a-SiO2 (4.1 OH/nm²), reaction O-[C2H6ClSi]* + Ru(EtCp)2 → O-Ru(EtCp)* + [C2H6ClSi]EtCp (Ru(EtCp)2 = bis(ethylcyclopentadienyl)ruthenium) at a full inhibitor layer of dichlorodimethylsilane (bound by SiMe2Cl2 + H* → SiC2H6Cl* + HCl; 2.8 per nm²), in-plane cell area 1.45 nm², pressure of the gas 10 Pa
functional: transition-state theory on r²SCAN+rVV10
remark: not checked against measurements; from a constrained structure, not a true saddle; one patch of a glass that a learned potential made; the final products' energy is unknown; the slab has a lower form; with estimated vibrations
log10 of net reaction events per site per second at 150 °C, disregarding competing reactions: -56.8
log10 of net reaction events per site per second at 250 °C, disregarding competing reactions: -46.6
log10 of net reaction events per site per second at 350 °C, disregarding competing reactions: -39.6